r2SCAN+rVV10 predicts that a film of CsCl-type NdZn(100) on cubic TiN(100) has a work of separation of 1.60 J/m², a shortest distance across of 2.52 Å and a contact potential of 0.08 eV.

r2SCAN+rVV10 predicts that a film of orthorhombic TiSi(001) on tetragonal HgCdTe<sub>2</sub>(100) [zincblende (110)] (remark: this method failed a lab check: work of separation) has a work of separation of 1.39 J/m².

r2SCAN+rVV10 predicts that a film of cubic YSe(100) on cubic Pd<sub>3</sub>Sn(100) has a work of separation of 2.64 J/m², a shortest distance across of 2.92 Å and a contact potential of -2.27 eV.

r2SCAN+rVV10 gives a film of hexagonal MoSe<sub>2</sub>(0001) on α-BiNbO<sub>4</sub>(010) a work of separation of 0.26 J/m², a shortest distance across of 3.44 Å and an interface dipole of 0.02 eV.